First-principles data

LaSc2Zn [P4/mmm] was studied in optB88-vdW, where its density of states within about 0.2 eV of the Fermi level equals 1.330 states/eV per atom.
Within WC, L10 RhV is found to have a density of states within about 0.2 eV of the Fermi level of 1.076 states/eV per atom and a mean Fermi velocity of 4.460 10⁵ m/s.
CaAg2Ga3 [P6/mmm] (on the lattice of CaCu2Ga3) was studied in HSE06, where its density of states within about 0.2 eV of the Fermi level equals 0.216 states/eV per atom.
Within N12, trigonal VNbTa4C3 [P3m1, no. 156] (remark: doubtful: the k-mesh, or the interpolation on it, may be too coarse) is found to have a density of states within about 0.2 eV of the Fermi level of 0.321 states/eV per atom.